With vdW-DF3-opt1, we obtain for AgPtB (space group P-3m1) (4 + 4 superlattice) a ΔHf of 0.26 eV/atom.
With PET-OMAD-S (machine-learned potential), we obtain for CsRbMg2Sb2 (space group P4mm) a ΔHf of -0.60 eV/atom.
Calculations on Mg4Ru2CuAg (space group No. 123) (2/2 SL) with DFT (PBEsol) yield a ΔHf of 0.01 eV/atom.
Calculations on RbScSeS (space group Pm) (1 + 1 superlattice) with r2SCAN meta-GGA yield a ΔHf of -1.92 eV/atom.
With DFT-LDA, we obtain for ZnSiSbAs (space group No. 5) (3/3 SL) (remark: doubtful: it includes the strain energy of another functional's geometry) a ΔHf of -0.03 eV/atom.
With PET-OMAD-S (machine-learned potential), we obtain for MoSi (space group No. 62) a ΔHf of -0.32 eV/atom.
With DFT (PBEsol), we obtain for Li2GeTe3 (space group No. 44) a ΔHf of -0.45 eV/atom.
With DFT-LDA, we obtain for ZnCdC2N4 (space group No. 166) (1/1 SL) a ΔHf of -0.14 eV/atom.